Simulation summary

Task: estimate the RPBE//r2SCAN+rVV10 result for the ligand transfer F* + AlCl(CH3)2 → CH3* + AlFCl(CH3), which hands CH3 to a top La atom (originally bonded to 9 F; already with 2 CH3 in place of as many F) on (0001) LaF3 surface (in-plane supercell area: 1.33 nm2) (remark: r2SCAN+rVV10 missed its lab check on barriers; a higher saddle may lie on the way).
Answer: E(TS) − E(adsorbed state) 2.17 eV, transition state energy with respect to the separated reactants 1.63 eV and barrier for the reverse step, starting from the adsorbed products 1.34 eV

Q: What does r2SCAN+rVV10 give for P42/nmc HfO2 with 3.12% of the anion sites occupied by N and 3.12% by H (unstrained Hf32O60N2H2 supercell) (remark: not checked against measurements)?
A: The shortest pseudocubic lattice parameter is 5.046 Å, the intermediate pseudo-cubic cell parameter is 5.047 Å and the longest edge of the pseudocubic cell is 5.167 Å.

Task: estimate the r²SCAN result for orthorhombic antipolar ZrO2 (space group No. 61, Pbca) containing lanthanum on 6.25% and tantalum on 6.25% of its cation sites (epitaxially strained to the (001) plane of the polar phase at +2% biaxial strain, in its own lowest-energy orientation, single Zr28La2Ta2O64 SQS) (remark: not checked against measurements).
Answer: computed band gap (counting any defect levels) 3.9 eV

Task: estimate the RPBE on r2SCAN geometries result for vacancy-mediated tantalum diffusion in PtAl2 (platinum dialuminide) [#225] (Al-site substitutional–vacancy pair, vacancy also on the Al site) (remark: the same calculation in r2SCAN missed its lab check).
Answer: diffusion activation energy at constant vacancy concentration 1.21 eV

Q: What does rev-vdW-DF2 give for an adsorbed Zr monomer on TiN(111) with a full NH overlayer that continues the N sublattice (remark: the same calculation in r2SCAN+rVV10 missed its lab check on barriers; the adatom is metastable, as it's lower once it enters or rearranges the surface; it has partly or wholly broken a bond of the surface; an idealized termination)?
A: The ΔE_hop, easy direction is 1.309 eV.

Q: What does r2SCAN on r2SCAN+rVV10 geometries give for a surface Ti atom (bonded to 8 Si, and to Cl of the adsorbate; 0.1 Å above the adsorbate-free surface's top heavy atom; one of 4 alike) beside reacted GeCl4 (split into Ge (on Si) and 4 × Cl (on Ti)) on clean (001)-oriented C54 TiSi2 surface (areal coverage of 0.64 per square nanometer) (remark: the thin slab distorts; the surface is metastable, as it has a lower form; other products may be lower)?
A: The Bader atomic charge q(Ti) in the electronic ground state is 1.39 e, the Bader charge of Ti with the core hole (hole charge included) is 0.99 e and the range of initial-state Ti 2p3/2 core-level shifts among like atoms (max − min) is 0.10 eV.

Task: estimate the RPBE on r2SCAN geometries result for vacancy-mediated beryllium diffusion in TiB2 (titanium diboride) [#191] (Ti-site substitutional–vacancy pair, vacancy also on the Ti site) (remark: the same calculation in r2SCAN missed its lab check; may not be converged with the cell's size).
Answer: diffusion activation energy at constant vacancy concentration 4.53 eV

Q: What does binary-encounter-Bethe (BEB) theory on G0W0 levels//ωB97X-D3(BJ) give for gaseous ScH3 (name: scandium trihydride) (remark: not checked against measurements)?
A: The electron-impact total ionization cross section (TICS) at 12 eV is 0.648 Å², the electron-impact total ionization cross section (TICS) at 15 eV is 1.91 Å², the electron-impact total ionization cross section (TICS) at 20 eV is 3.46 Å², the electron-impact total ionization cross section (TICS) at 30 eV is 5.02 Å², the electron-impact total ionization cross section (TICS) at 50 eV is 5.82 Å² and the electron-impact total ionization cross section (TICS) at 70 eV is 5.82 Å².

Task: estimate the r2SCAN ΔSCF on r2SCAN+rVV10 geometries result for an N atom (bonded to 2 C and Zr; one of 2 alike) of intact adsorbed ZrCp(NMe2)3 on monoclinic HfO2(-111) fluorinated to 18.3 F atoms/nm² (areal coverage of 0.76 per square nanometer) (remark: its lab check passed, but had no case like this; the surface is metastable, as it has a lower form; partly dissociated, with a bond stretched by over 18%; a bond of the surface opens).
Answer: N 1s BE (vs. E_vac of the adsorbate-free surface, one-point calibration to experiment) 404.32 eV

Task: estimate the r²SCAN result for TaAl3 (tantalum trialuminide) [#139] (D0₂₂, (001)[110] shear, other stress components relaxed).
Answer: lowest vibrational frequency of a small supercell strained 14% in shear (rigid translations removed, imaginary shown as negative) 2.59 THz and lowest vibrational frequency of a small supercell strained 17.5% in shear (rigid translations removed, imaginary shown as negative) 1.99 THz

Q: What does LDA on r2SCAN+rVV10 geometries give for a hexagonal wurtzite AlN(0001) slab between the Ti-terminated (111) surfaces of two TiN electrodes shorted together (8 cation planes thick, rock-salt TiN strained to fit the film, abrupt single-domain model, with 1/3 N added for each outermost cation at its top interface, at the bottom electrode) (remark: the same calculation in r2SCAN+rVV10 missed its lab check; includes any change in the interface's bonding)?
A: The change in electron Schottky barrier height on polarization reversal (P away from minus toward the electrode) is -0.26 eV.

Q: What does r²SCAN give for Ru (elemental ruthenium) [#225] (shear plane (111), shear direction [11-2], remaining stresses zero)?
A: The true shear stress τ at γ = 1.4% is 2.12 GPa, the true shear stress τ at γ = 3.5% is 5.17 GPa and the true shear stress τ at γ = 7% is 10.5 GPa.

Q: What does r²SCAN give for interstitial N in zinc-blende GaAs [F-43m] (charge -1, Cs symmetry, local vibrational mode: the highest of 3)?
A: The fraction of the mode's kinetic energy localized on the defect's N atom is 0.91, the fraction of the mode's kinetic energy on one As atom 1.84 Å from the defect N atom is 0.04, the kinetic energy fraction of the mode localized on a Ga neighbor at 1.85 Å from the defect N is 0.04 and the angle of the mode eigenvector to a ⟨111⟩ axis at the defect's nitrogen atom is 8 deg.

Q: What does HSE06 give for a pair made of sulfur substituting for oxygen and a vacancy on the gallium sublattice (SO–VGa) in beta-gallia [#12] (charge 0, spin 1/2, on the Ga site with 4 O at a mean 1.84 Å and the O site with 3 Ga at a mean 1.87 Å, about C1 symmetry, nucleus: Ga with 3 O at 1.83 to 1.87 Å and 1 S at 2.30 Å, 2.3 Å from the atom with the most spin) (remark: a lower, rearranged state exists; the isotropic part lacks core polarization)?
A: The ⁶⁹Ga A-tensor eigenvalue of least magnitude is -63.1 MHz, the gallium-69 hyperfine parameter along the principal axis of second-strongest coupling is -70.8 MHz and the largest-magnitude principal value of the ⁶⁹Ga hyperfine tensor is -73.8 MHz.

Q: What does r2SCAN+rVV10 give for polar orthorhombic Hf0.25Zr0.75O2 (space group 29) with cation-site Ca at 3.12% and compensating O vacancies on 1.56% of the O sublattice (σ = 0, Zr24Hf7CaO63 SQS (one configuration), homogeneous P reversal through Pbcm, O anions traversing the metal planes)?
A: The volume per cation site (TS) is 33.11 Å^3 and the computed band gap (at the transition state) is 3.6 eV.

Q: What does harmonic transition-state theory on r2SCAN+rVV10//rev-vdW-DF2 give for CH3C(O)CHC(CH2)O* + O* -> CH2C(O)CHC(CH2)O* + OH* on Ir (100) (remark: the same calculation in rev-vdW-DF2 missed its lab check on barriers)?
A: The 200 °C forward rate constant per site at unit coverages, log10(k/s⁻¹) is 4.0, the 300 °C forward rate constant per site at unit coverages, log10(k/s⁻¹) is 5.6, the 400 °C forward rate constant per site at unit coverages, log10(k/s⁻¹) is 6.8 and the 300 °C reverse rate constant per site at unit coverages, log10(k/s⁻¹) is 0.2.

Task: estimate the PBEsol result for the band of the Si-O stretch of OH bonded to Si (mixed with the motion of the slab's own bonds; bend of OH bonded to Si; the higher in wavenumber of 2 such; 2 modes per cell) at the reacting site before the step O-MoCl4* + SiH4 → O-MoHCl3* + SiH3Cl (earlier: MoCl5 binds at O-H and loses Cl as HCl) on α-cristobalite SiO2(101) surface with 4.9 single silanol groups per nm² (slab model with a cell area of 1.6 nm²) (remark: not checked against measurements).
Answer: IR intensity per cell with the field normal to the surface 130 km/mol

Task: estimate the r²SCAN result for a Ga atom (bonded to 4 O; 3.86 Å from the defect) at an O vacancy (charge +2; the missing O was bonded to 1 In and 2 Ga; nearest metals Ga at 2.1 Å, In at 2.1 Å, Ga at 2.2 Å, Ga at 2.6 Å and Ga at 3.4 Å) in In-Ga-O in the amorphous phase (In:Ga at. ratio 1:2) (remark: not checked against measurements; a learned potential made the glass; without the cell's charged background, about 0.2 eV higher per unit of positive charge; with the core hole its sign may differ).
Answer: initial-state Ga 1s core-level binding energy shift relative to the Ga average in the defect-free film 0.04 eV and defect-induced initial-state shift in the Ga 1s binding energy of the same atom -0.06 eV

Task: estimate the B3LYP-D4/C-PCM result for the aqueous-phase intermediate of the oxidation of Zn(OH)(H2O)2-SeH, a ZnSe cluster model, at its Zn-Se bond by Br2 (3 further explicit waters, etchant at 1 mol/L, multistep oxidation; at this point: with the bond whole and no new group other than water on the metal).
Answer: r(Zn–Se_leaving) 2.497 Å

Task: estimate the ωB97M-V/SMD//B3LYP-D4 result for H3PO4-mediated In–Sb bond scission in the InSb model cluster InCl2(H2O)-SbH2 in water (3 additional explicit water molecules, 1 M etchant, pathway in which the metal first binds the incoming group) (remark: this method missed its lab check; includes the metal's uptake of water; the metal may hold too few waters).
Answer: free energy of the product complex with respect to the isolated reactants at 25 °C 30.0 kJ/mol

Task: estimate the result of a mean-field microkinetic model on RPBE//rev-vdW-DF2 (worse than guessing on published processes) for thermal ALD of Ni2Al3 on Al-terminated Ni2Al3(10-11) from Ni(CH2CHCH2)Cp, then Al(N(CH3)2)3, then H2 (doses: 10 Pa for 2 s then 100 Pa for 10 s then 100 Pa for 10 s, with 5 s purges) (remark: this model missed its lab check; growth from the precursor alone may be false; the model has no sink for the precursor's carbon, so any that stays limits growth; no growth of Ni2Al3, with solid C favoured; that may be false, as this functional puts deposition too far uphill).
Answer: net GPC (Al, 200 °C) 0.00 atoms/nm², net GPC (Ni, 200 °C) 0.00 atoms/nm², net GPC (Al, 300 °C) 0.00 atoms/nm² and net GPC (Ni, 300 °C) 0.00 atoms/nm²

Task: estimate the PBEsol + Kubo-Greenwood result for randomly placed Br atoms on Rh sites in Rh [Fm-3m] (2.9 per 100 lattice sites, atoms at rest, averaged over directions).
Answer: residual resistivity ρ0 12.0 μΩ-cm and ρ_res/c (c = defect concentration) 4.2 μΩ cm per % of sites

Task: estimate the binary-encounter-Bethe (BEB) theory on G0W0 levels//ωB97X-D3(BJ) result for gaseous Ti(MeCp)Cl3 (name: trichloro(methylcyclopentadienyl)titanium) (remark: not checked against measurements).
Answer: electron-impact total ionization cross section (TICS) at 10 eV 0.0916 Å², electron-impact total ionization cross section (TICS) at 12 eV 0.931 Å², electron-impact total ionization cross section (TICS) at 15 eV 4.43 Å², electron-impact total ionization cross section (TICS) at 20 eV 10.9 Å², electron-impact total ionization cross section (TICS) at 30 eV 19.8 Å² and electron-impact total ionization cross section (TICS) at 50 eV 26.8 Å²

Q: What does HISS give for Ir on Al's site in wurtzite AlN [P63mc] (net spin 2 μB at charge 0 and 3 μB at charge -1)?
A: The ΔQ (0/-1) is 4.34 amu^½ Å and the maximum ionic displacement between the 0 and -1 charge states is 0.33 Å.